DFT results

Bi1 Ca5 Pt2 [I4/mcm, no. 140]; r2SCAN meta-GGA; computed band gap in the presence of spin-orbit coupling 0.00 eV
Ba1 O3 Pd1 [P63mc, no. 186]; r2SCAN meta-GGA; V/N 15 Å3/atom
Ca2 Ge4 Ir3 Ru1 [P-4m2, no. 115]; r2SCAN meta-GGA (remark: metallic, and in good metals electrons carry most of the heat); Pugh ratio (K/G) 3.49; speed of sound (longitudinal) 4.54 km/s; transverse sound velocity 2.07 km/s; average acoustic velocity 2.33 km/s; Debye temperature T_D 265 K; amorphous limit of the lattice thermal conductivity 0.70 W/m-K
Al1 La2 Sn2 [C2/m, no. 12], 119Sn Mössbauer parameters; r2SCAN meta-GGA; average Mössbauer isomer shift (IS) referenced to CaSnO3 or SnO2 1.87 mm/s